Compound & System & Method & Remark & log10 of the rate constant for desorption in s⁻¹ at 200 °C & log10 of the rate constant for desorption in s⁻¹ at 300 °C & log10 of the rate constant for desorption in s⁻¹ at 400 °C \\
\hline
TiF$_3$ on the γ-TiAl(110) surface terminated by Al & - & detailed balance with unit sticking on RPBE//rev-vdW-DF2 & the same calculation in rev-vdW-DF2 missed its lab check on binding energies; may include the slab's own magnetism & -0.5 & 2.7 & 5.0 \\
SiBr$_2$I$_2$(ads) on hex. MoSi$_2$(10-11) (Si-term.) & - & detailed balance with unit sticking on r2SCAN+rVV10//rev-vdW-DF2 & the same calculation in rev-vdW-DF2 missed its lab check on binding energies & 11.0 & 12.0 & 12.8 \\
(CH3)3CNH2 adsorbed on Si-terminated Mo3Si(110) & - & detailed balance with unit sticking on rev-vdW-DF2 & this method missed its lab check on binding energies & 5.3 & 7.4 & 8.9 \\
CH$_2$CNH adspecies on the Si termination of TaSi$_2$(10-12) & - & detailed balance with unit sticking on RPBE//rev-vdW-DF2 & the same calculation in rev-vdW-DF2 missed its lab check on binding energies & 4.4 & 6.9 & 8.6 \\
SiH2(CH3)2 adsorbed on Mo(110) & - & detailed balance with unit sticking on RPBE//rev-vdW-DF2 & the same calculation in rev-vdW-DF2 missed its lab check on binding energies; some starts fell apart, so it may be short-lived & 4.4 & 6.6 & 8.0 \\
AlH(CH3)2 adsorbed on Al/Sc-terminated Al3Sc(111) & - & detailed balance with unit sticking on optB88-vdW//rev-vdW-DF2 & the same calculation in rev-vdW-DF2 missed its lab check on binding energies; some starts fell apart, so it may be short-lived & 1.1 & 3.9 & 5.8 \\
C$_2$H$_2$ adspecies on the Si termination of NiSi$_2$(111) & - & detailed balance with unit sticking on rev-vdW-DF2 & this method missed its lab check on binding energies & -2.3 & 1.1 & 3.5 \\
Al(CH$_2$CHCH$_2$)I$_2$* on Al/Ir-terminated IrAl(110) & - & detailed balance with unit sticking on rev-vdW-DF2 & this method missed its lab check on binding energies & -19.3 & -12.6 & -7.9 \\
RhF$_3$* on Al/Rh-terminated RhAl(110) & - & detailed balance with unit sticking on rev-vdW-DF2 & this method missed its lab check on binding energies; some starts fell apart, so it may be short-lived & -34.1 & -25.0 & -18.6 \\
CH$_3$OH on Si-terminated C54-TiSi$_2$(111) & - & detailed balance with unit sticking on rev-vdW-DF2 & this method missed its lab check on binding energies & 11.9 & 12.6 & 13.1 \\
surface-bound Zn(C$_2$H$_5$)(acac) on Rh(111) & acac: acetylacetonate & detailed balance with unit sticking on r2SCAN+rVV10//rev-vdW-DF2 & the same calculation in rev-vdW-DF2 missed its lab check on binding energies; the slab's lower magnetic state isn't used & -12.3 & -6.7 & -2.7 \\
CH3 adsorbed on Ru(10-11) & - & detailed balance with unit sticking on optB88-vdW//rev-vdW-DF2 & the same calculation in rev-vdW-DF2 missed its lab check on binding energies & -9.4 & -4.9 & -1.8 \\
HCl adspecies on the Al termination of RuAl(100) & - & detailed balance with unit sticking on rev-vdW-DF2 & this method missed its lab check on binding energies & 11.2 & 11.7 & 12.0 \\
MoO2Cl2 adsorbed on Mo/N-terminated β-Mo2N(001) & - & detailed balance with unit sticking on optB88-vdW//rev-vdW-DF2 & the same calculation in rev-vdW-DF2 missed its lab check on binding energies & -38.3 & -28.4 & -21.4 \\
HfBr$_4$/HfSi(210) adsorption system (Si-terminated surface, crystal axes chosen so that b < c < a) & - & detailed balance with unit sticking on r2SCAN+rVV10//rev-vdW-DF2 & the same calculation in rev-vdW-DF2 missed its lab check on binding energies & -13.0 & -7.7 & -4.0 \\
cyclo[C(CH2CH3)(SiCl3)CHCHCHCH] adsorbed on Si-terminated IrSi(011) (axes b < a < c) & - & detailed balance with unit sticking on rev-vdW-DF2 & this method missed its lab check on binding energies & 0.6 & 4.0 & 6.3 \\
SiBr$_3$I adspecies on the Si termination of NbSi$_2$(10-12) & - & detailed balance with unit sticking on optB88-vdW//rev-vdW-DF2 & the same calculation in rev-vdW-DF2 missed its lab check on binding energies & 9.8 & 11.0 & 11.8 \\
SiI$_2$* on Co/Si-terminated CoSi$_2$(110) & - & detailed balance with unit sticking on r2SCAN+rVV10//rev-vdW-DF2 & the same calculation in rev-vdW-DF2 missed its lab check on binding energies; an adsorbate has partly split & -13.8 & -8.5 & -4.7 \\
Al(N(CH3)2)2(Me-amd) adsorbed on Al/Co-terminated CoAl(110) & Me-amd: N,N'-dimethylacetamidinate & detailed balance with unit sticking on rev-vdW-DF2 & this method missed its lab check on binding energies & -0.5 & 3.4 & 6.2 \\
Ni(Me-amd)2 adsorbed on Ni/Si-terminated NiSi(111) & Me-amd: N,N'-dimethylacetamidinate & detailed balance with unit sticking on optB88-vdW//rev-vdW-DF2 & the same calculation in rev-vdW-DF2 missed its lab check on binding energies & -29.3 & -20.4 & -14.1 \\
IrH(PF3)4 adsorbed on Ir(111) & - & detailed balance with unit sticking on optB88-vdW//rev-vdW-DF2 & the same calculation in rev-vdW-DF2 missed its lab check on binding energies; some starts fell apart, so it may be short-lived & 8.9 & 10.4 & 11.4 \\
N2 adsorbed on Si-terminated ZrSi2(021) (axes c < a < b) & - & detailed balance with unit sticking on optB88-vdW//rev-vdW-DF2 & the same calculation in rev-vdW-DF2 missed its lab check on binding energies & 11.7 & 12.3 & 12.6 \\
SiF4 adsorbed on Ru/Si-terminated CsCl-type RuSi(110) & - & detailed balance with unit sticking on r2SCAN+rVV10//rev-vdW-DF2 & the same calculation in rev-vdW-DF2 missed its lab check on binding energies & 12.4 & 12.7 & 12.9 \\
CH$_3$C(CH$_3$)NH_ads on tungsten (110) & - & detailed balance with unit sticking on optB88-vdW//rev-vdW-DF2 & the same calculation in rev-vdW-DF2 missed its lab check on binding energies & -5.1 & -1.0 & 1.8 \\
(CH$_3$)$_3$CNH$_2$* on N/Ti-terminated TiN(100) & - & detailed balance with unit sticking on optB88-vdW//rev-vdW-DF2 & the same calculation in rev-vdW-DF2 missed its lab check on binding energies & 5.3 & 7.3 & 8.7 \\
Al(CH2CHCH2)I2 adsorbed on Al/Ni-terminated NiAl(110) & - & detailed balance with unit sticking on optB88-vdW//rev-vdW-DF2 & the same calculation in rev-vdW-DF2 missed its lab check on binding energies; a bond is so stretched that an adsorbate may be little more than its pieces; some starts fell apart, so it may be short-lived & -5.2 & -1.1 & 1.7 \\
Al(C$_2$H$_5$)F$_2$ adspecies on the Al termination of Al$_3$Ta(110) & - & detailed balance with unit sticking on optB88-vdW//rev-vdW-DF2 & the same calculation in rev-vdW-DF2 missed its lab check on binding energies & -4.6 & -0.7 & 2.1 \\
Al(CH3)2Cp adsorbed on Al-terminated θ-CuAl2(001) & - & detailed balance with unit sticking on rev-vdW-DF2 & this method missed its lab check on binding energies & 9.2 & 11.0 & 12.3 \\
SiI$_2$/TiSi(210) adsorption system (Si-terminated surface, crystal axes chosen so that b < c < a) & - & detailed balance with unit sticking on RPBE//rev-vdW-DF2 & the same calculation in rev-vdW-DF2 missed its lab check on binding energies; a bond is so stretched that an adsorbate may be little more than its pieces & -0.5 & 2.5 & 4.6 \\
SiHI$_3$ on Ni-terminated δ-Ni$_2$Si(100), indexed with b < a < c & - & detailed balance with unit sticking on RPBE//rev-vdW-DF2 & the same calculation in rev-vdW-DF2 missed its lab check on binding energies; some starts fell apart, so it may be short-lived & 5.9 & 7.8 & 9.1 \\
SiHCl$_3$_ads on nickel (111) & - & detailed balance with unit sticking on rev-vdW-DF2 & this method missed its lab check on binding energies; some starts fell apart, so it may be short-lived & 11.9 & 12.5 & 12.9 \\